First-principles data

1. SrCrIrO6 (P312, No. 149): r2SCAN+U and HSE06 max. longitudinal piezo coefficient e 0.19 C m⁻², longitudinal piezoelectric d constant maximised over direction 1.3 pC/N, maximum piezoelectric strain constant in shear 3.3 pC/N, unsigned hydrostatic piezo coefficient d_h 0.0 pC/N, effective g_33 along the optimum direction 9.4 mV m/N, maximum thickness-mode electromechanical coupling coefficient k_t² 0.1 %